{"compound": "zinc blende boron nitride", "system": "substitutional lanthanum impurity at the boron site, neutral, 1e20 defects/cm³", "method": "r2SCAN + T-matrix and Boltzmann transport", "remark": "this method missed its lab check", "phonon thermal conductivity at room temperature with the defect's mass mismatch but unchanged force constants [W/m·K]": 324, "κ_lat at room temperature with the defect modeled as a pure force-constant perturbation [W/m·K]": 325}
{"compound": "alpha-beryllia", "system": "substitutional carbon impurity at the beryllium site, charge -4, C relaxed off the site, like an interstitial beside a vacancy, no free-carrier scattering, averaged over directions", "method": "PBEsol (partly with r2SCAN force constants) + T-matrix and Boltzmann transport", "remark": "the same calculation in r2SCAN missed its lab check on dopants that give free carriers; the defect's scattering is probably a little low", "lattice thermal conductivity (LTC) with 1 × 10^17 defects/cm^3 at room temperature [W/m·K]": 369, "κL at room temperature with 1 × 10¹⁸ defects/cm³ [W/m·K]": 356, "κL at room temperature with 1 × 10¹⁹ defects/cm³ [W/m·K]": 266, "300 K lattice thermal conductivity at a defect density of 1E20 cm-3 [W/m·K]": 95.7, "300 K lattice thermal conductivity at a defect density of 1E21 cm-3 [W/m·K]": 25.2}
{"compound": "wurtzite gallium(III) nitride", "space_group": "P6₃mc", "system": "substitutional arsenic impurity at the nitrogen site, charge +1, 1 unpaired electron, no free-carrier scattering, averaged over directions", "method": "r2SCAN + T-matrix and Boltzmann transport", "remark": "this method missed its lab check on dopants that give free carriers; the defect's scattering is probably a little low; leaves out scattering by the defect's spin or reorientation; rough, as it's largely extrapolated to long waves; rough, as its electronic state depends on the k-points; sensitive to a small gap between the defect's levels", "300 K lattice thermal conductivity at a defect density of 1E21 cm-3 [W/m·K]": 27.9}
{"compound": "cubic diamond (carbon)", "system": "substitutional arsenic, charge +1, no free-carrier scattering, 1e20 defects/cm³", "method": "HSE06 (partly with r2SCAN force constants) + T-matrix and Boltzmann transport", "remark": "the same calculation in r2SCAN missed its lab check on dopants that give free carriers; from a small supercell, whose images affect the defect strongly", "κ_lat at room temperature with boundary scattering (L = 20 nm) [W/m·K]": 64.7, "κ_lat at room temperature with boundary scattering (L = 100 nm) [W/m·K]": 177, "κ_lat at room temperature with boundary scattering (L = 1000 nm) [W/m·K]": 341}
{"compound": "ZnInGaO₄ (indium gallium zinc oxide)", "space_group": "R3m", "system": "substitutional lithium impurity at the gallium site, ordered model, charge -2, no free-carrier scattering, 1e20 defects/cm³, averaged over directions", "method": "r2SCAN + T-matrix and Boltzmann transport", "remark": "this method missed its lab check on dopants that give free carriers; the defect's scattering is probably a little low; the real, disordered material conducts heat much less well", "κ_lat at room temperature with boundary scattering (L = 20 nm) [W/m·K]": 5.07, "κ_lat at room temperature with boundary scattering (L = 100 nm) [W/m·K]": 8.76, "κ_lat at room temperature with boundary scattering (L = 1000 nm) [W/m·K]": 14.6}
{"compound": "wurtzite AlN", "space_group": "P63mc", "system": "P on N's site, charge +1, 1 unpaired electron, no free-carrier scattering, averaged over directions", "method": "PBEsol (partly with r2SCAN force constants) + T-matrix and Boltzmann transport", "remark": "the same calculation in r2SCAN missed its lab check on dopants that give free carriers; the defect's scattering is probably a little low; leaves out scattering by the defect's spin or reorientation; sensitive to a small gap between the defect's levels", "lattice thermal conductivity (LTC) with 1 × 10^17 defects/cm^3 at room temperature [W/m·K]": 311, "κL at room temperature with 1 × 10¹⁸ defects/cm³ [W/m·K]": 296, "κL at room temperature with 1 × 10¹⁹ defects/cm³ [W/m·K]": 220, "300 K lattice thermal conductivity at a defect density of 1E20 cm-3 [W/m·K]": 92.8, "300 K lattice thermal conductivity at a defect density of 1E21 cm-3 [W/m·K]": 25.1}
{"compound": "4H-silicon carbide", "system": "phosphorus interstitial, 4H polytype, charge +1, no free-carrier scattering, 1e20 defects/cm³", "method": "HSE06 (partly with r2SCAN force constants) + T-matrix and Boltzmann transport", "remark": "the same calculation in r2SCAN missed its lab check on dopants that give free carriers; the defect's scattering is probably a little low; from a small supercell, whose images affect the defect strongly", "lattice thermal conductivity perpendicular to the c axis at room temperature [W/m·K]": 169, "κL ∥ c at room temperature [W/m·K]": 148}
{"compound": "β-gallia", "space_group": "C2/m", "system": "substitutional tungsten impurity at the gallium site, octahedral Ga site, charge +3, no free-carrier scattering, 1e20 defects/cm³, axes b < c < a", "method": "HSE06 (partly with r2SCAN force constants) + T-matrix and Boltzmann transport", "remark": "the same calculation in r2SCAN missed its lab check on dopants that give free carriers; the defect's scattering is probably a little low; the change in the bonds probably reaches beyond the atoms calculated", "lattice thermal conductivity along the a axis at room temperature [W/m·K]": 7.29, "lattice contribution to the thermal conductivity along [010] at room temperature [W/m·K]": 11.4, "κph (⊥ ab, T = 300 K) [W/m·K]": 9.98}
{"compound": "beta-silicon nitride", "space_group": "P6₃/m", "system": "substitutional lanthanum impurity at the silicon site, charge -1, La relaxed off the site, like an interstitial beside a vacancy, no free-carrier scattering, averaged over directions", "method": "HSE06 (partly with r2SCAN force constants) + T-matrix and Boltzmann transport", "remark": "the same calculation in r2SCAN missed its lab check on dopants that give free carriers; the defect's scattering is probably a little low; rough, as it's largely extrapolated to long waves; this method makes the pure crystal's conductivity far too high", "300 K lattice thermal conductivity at a defect density of 1E21 cm-3 [W/m·K]": 16.6}
{"compound": "sphalerite zinc(II) selenide", "system": "substitutional boron impurity at the zinc site, charge +1, no free-carrier scattering, 1e20 defects/cm³", "method": "r2SCAN + T-matrix and Boltzmann transport", "remark": "this method missed its lab check on dopants that give free carriers; the defect's scattering is probably a little low", "κ_lat at room temperature with the defect modeled as a pure force-constant perturbation [W/m·K]": 14.8}
{"compound": "zinc blende indium(III) phosphide", "system": "substitutional niobium impurity at the indium site, charge +2, no free-carrier scattering", "method": "r2SCAN + T-matrix and Boltzmann transport", "remark": "this method missed its lab check on dopants that give free carriers; the defect's scattering is probably a little low", "lattice thermal conductivity (LTC) with 1 × 10^17 defects/cm^3 at room temperature [W/m·K]": 64.0, "κL at room temperature with 1 × 10¹⁸ defects/cm³ [W/m·K]": 62.3, "κL at room temperature with 1 × 10¹⁹ defects/cm³ [W/m·K]": 50.6, "300 K lattice thermal conductivity at a defect density of 1E20 cm-3 [W/m·K]": 24.9, "300 K lattice thermal conductivity at a defect density of 1E21 cm-3 [W/m·K]": 10.3}
{"compound": "α-Al2O3", "space_group": "R-3c", "system": "Ge on Al's site, charge -3, Ge relaxed off the site, no free-carrier scattering, 1e20 defects/cm³, averaged over directions", "method": "r2SCAN + T-matrix and Boltzmann transport", "remark": "this method missed its lab check on dopants that give free carriers; may not be converged in the phonon mesh", "phonon thermal conductivity at room temperature with the defect's mass mismatch but unchanged force constants [W/m·K]": 34.1}
{"compound": "cubic aluminum antimonide", "system": "substitutional germanium impurity at the antimony site, charge -1, no free-carrier scattering", "method": "HSE06 (partly with r2SCAN force constants) + T-matrix and Boltzmann transport", "remark": "the same calculation in r2SCAN missed its lab check on dopants that give free carriers; the defect's scattering is probably a little low", "lattice thermal conductivity (LTC) with 1 × 10^17 defects/cm^3 at room temperature [W/m·K]": 68.5, "κL at room temperature with 1 × 10¹⁸ defects/cm³ [W/m·K]": 68.0, "κL at room temperature with 1 × 10¹⁹ defects/cm³ [W/m·K]": 63.3, "300 K lattice thermal conductivity at a defect density of 1E20 cm-3 [W/m·K]": 45.1, "300 K lattice thermal conductivity at a defect density of 1E21 cm-3 [W/m·K]": 20.8}
{"compound": "MgO", "space_group": "Fm-3m", "system": "Sr on Mg's site, neutral", "method": "PBEsol (partly with r2SCAN force constants) + T-matrix and Boltzmann transport", "remark": "the same calculation in r2SCAN missed its lab check", "lattice thermal conductivity (LTC) with 1 × 10^17 defects/cm^3 at room temperature [W/m·K]": 54.2, "κL at room temperature with 1 × 10¹⁸ defects/cm³ [W/m·K]": 53.9, "κL at room temperature with 1 × 10¹⁹ defects/cm³ [W/m·K]": 51.3, "300 K lattice thermal conductivity at a defect density of 1E20 cm-3 [W/m·K]": 39.3, "300 K lattice thermal conductivity at a defect density of 1E21 cm-3 [W/m·K]": 18.7}
{"compound": "rutile stannic oxide", "system": "substitutional zirconium impurity at the tin site, neutral, 1e20 defects/cm³, averaged over directions", "method": "HSE06 (partly with r2SCAN force constants) + T-matrix and Boltzmann transport", "remark": "the same calculation in r2SCAN missed its lab check", "phonon thermal conductivity at room temperature with the defect's mass mismatch but unchanged force constants [W/m·K]": 46.5, "κ_lat at room temperature with the defect modeled as a pure force-constant perturbation [W/m·K]": 43.5}
{"compound": "cubic gallium(III) arsenide", "system": "substitutional boron impurity at the arsenic site, charge -2, no free-carrier scattering, 1e20 defects/cm³", "method": "PBEsol (partly with r2SCAN force constants) + T-matrix and Boltzmann transport", "remark": "the same calculation in r2SCAN missed its lab check on dopants that give free carriers", "phonon thermal conductivity at room temperature with the defect's mass mismatch but unchanged force constants [W/m·K]": 31.2}
{"compound": "monoclinic hafnium dioxide", "space_group": "P2₁/c", "system": "substitutional nitrogen impurity at the oxygen site, threefold O site, charge -1, no free-carrier scattering, 1e20 defects/cm³, averaged over directions", "method": "PBEsol (partly with r2SCAN force constants) + T-matrix and Boltzmann transport", "remark": "the same calculation in r2SCAN missed its lab check on dopants that give free carriers; the host's anharmonic force constants fit less well than usual", "phonon thermal conductivity at room temperature with the defect's mass mismatch but unchanged force constants [W/m·K]": 13.1}
{"compound": "cubic aluminium phosphide", "system": "substitutional antimony impurity at the aluminum site, charge +2, no free-carrier scattering, 1e20 defects/cm³", "method": "PBEsol (partly with r2SCAN force constants) + T-matrix and Boltzmann transport", "remark": "the same calculation in r2SCAN missed its lab check on dopants that give free carriers; the defect's scattering is probably a little low", "κ_lat at room temperature with boundary scattering (L = 20 nm) [W/m·K]": 8.92, "κ_lat at room temperature with boundary scattering (L = 100 nm) [W/m·K]": 16.3, "κ_lat at room temperature with boundary scattering (L = 1000 nm) [W/m·K]": 24.8}
{"compound": "zinc blende Ge₀.₅Si₀.₅", "system": "substitutional antimony impurity at the germanium site, ordered model, charge +1, no free-carrier scattering, 1e20 defects/cm³", "method": "HSE06 (partly with r2SCAN force constants) + T-matrix and Boltzmann transport", "remark": "the same calculation in r2SCAN missed its lab check on dopants that give free carriers; the real, disordered material conducts heat much less well", "phonon thermal conductivity at room temperature with the defect's mass mismatch but unchanged force constants [W/m·K]": 82.7, "κ_lat at room temperature with the defect modeled as a pure force-constant perturbation [W/m·K]": 124}
{"compound": "3C-gallium(III) phosphide", "system": "substitutional hafnium impurity at the gallium site, charge +1, no free-carrier scattering", "method": "r2SCAN + T-matrix and Boltzmann transport", "remark": "this method missed its lab check on dopants that give free carriers; the defect's scattering is probably a little low", "lattice thermal conductivity (LTC) with 1 × 10^17 defects/cm^3 at room temperature [W/m·K]": 102, "κL at room temperature with 1 × 10¹⁸ defects/cm³ [W/m·K]": 91.4, "κL at room temperature with 1 × 10¹⁹ defects/cm³ [W/m·K]": 61.7, "300 K lattice thermal conductivity at a defect density of 1E20 cm-3 [W/m·K]": 31.2, "300 K lattice thermal conductivity at a defect density of 1E21 cm-3 [W/m·K]": 12.5}